## (100)-oriented ZrMn₄Si₂ surface in P4₂/mnm
r2SCAN meta-GGA results
vacuum work function: 3.93 eV